{"formula": "metathesis reaction NiCl₂ + SiH(CH₃)₃ → NiHCl + SiCl(CH₃)₃ in the gas phase", "xc": "ωB97X-D3(BJ)", "Ni-H distance (new bond in the first product) [Å]": 1.52, "Ni-H Mayer bond order (new bond in the first product)": 0.96, "Hirshfeld charge on the Ni in the first product [e]": 0.42, "Si-Cl distance (new bond in the second product) [Å]": 2.08, "Si-Cl Mayer bond order (new bond in the second product)": 1.09, "Hirshfeld charge on the Si in the second product [e]": 0.39}